DFT results

According to LDA, Mg2Bi in I4/mmm has a bulk modulus B of 46 GPa.
According to PET-MAD-S 1.6 (machine-learned potential), B20 ruthenium monosilicide has a bulk modulus B of 162 GPa.
At the MACE-MPA-0 (machine-learned potential) level, YZrFe2Co2 in Imm2 shows a bulk modulus B of 117 GPa.
According to MACE-MPA-0 (machine-learned potential), tetragonal perovskite lead titanate has a bulk modulus B of 74 GPa. Measurements on it find a bulk modulus of 88 GPa (tetragonal perovskite, single crystal, Brillouin light scattering).
At the PBE level, tetragonal ordered Hg₀.₅Zn₀.₅ in P4/mmm shows a bulk modulus B of 43 GPa.
At the rigid-ion Morse (force field) level, tetragonal Ba₂O₆SnZr in P4/mmm shows a bulk modulus B of 166 GPa.
According to PBE, trigonal Mg₂Se₃Sn in P3̄m1 has a bulk modulus B of 56 GPa.
At the r2SCAN+rVV10 level, tetragonal tungsten trioxide in P4/nmm shows a bulk modulus B of 180 GPa. Experimentally, WO3 (P21/c) has a bulk modulus of 27 GPa.
At the r2SCAN level, trigonal Cd₂HgS₂Se in P3m1 shows a bulk modulus B of 57 GPa.
According to EAM (force field), tetragonal AlCoCu₂ in P4mm (remark: doubtful: it relaxed to a cell whose proportions differ from the given one's by over 8%) has a bulk modulus B of 106 GPa.
According to PBE, TiWO4 in Cmmm has a bulk modulus B of 234 GPa.
According to SevenNet-0 (machine-learned potential), tetragonal BaNbO₆SrZr in P4mm has a bulk modulus B of 150 GPa.
According to LDA, InSb (indium antimonide) (in the unit cell of GaSb) has a bulk modulus B of 108 GPa. In experiments on unstrained InSb (zincblende, F-43m), the bulk modulus is 46.5 GPa (ultrasonic).
According to SevenNet-l3i5 (machine-learned potential), monoclinic Co₅Pd₃ in Pm has a bulk modulus B of 196 GPa.
According to PBE, Sn5Si3 in P-43m has a bulk modulus B of 49 GPa.
At the PBEsol level, cubic CdTe (cadmium telluride) in Fm3̄m (in the unit cell of MnTe) shows a bulk modulus B of 143 GPa. In the lab, unstrained CdTe (zincblende, F-43m) shows a bulk modulus of 42 GPa.
At the PBE level, Ga5AlN6 in Cm shows a bulk modulus B of 176 GPa.
At the r2SCAN level, W (tungsten) shows a bulk modulus B of 330 GPa. Experimentally, W (Im-3m) has a bulk modulus of 311 GPa (bcc, single crystal, 300 K, adiabatic).
According to Tersoff (force field), orthorhombic Ge (germanium) in Cmcm has a bulk modulus B of 63 GPa. As measured, Ge (diamond, Fd-3m) has a bulk modulus of 75 GPa (single crystal, adiabatic).
At the PBEsol level, trigonal Pb₃SSeTe in P3m1 shows a bulk modulus B of 52 GPa.
At the PBEsol level, Ca2ZrTiO6 in P4mm shows a bulk modulus B of 115 GPa.
According to PET-MAD-S 1.6 (machine-learned potential), cubic ordered Ta₀.₅Nb₀.₅C in Fd3̄m has a bulk modulus B of 230 GPa.
At the PET-MAD-S 1.6 (machine-learned potential) level, rhombohedral AgS₂Y in R3̄m shows a bulk modulus B of 83 GPa.
According to PBE+D3(BJ), hexagonal ordered In₀.₅Ga₀.₅S in P6̄m2 has a bulk modulus B of 33 GPa.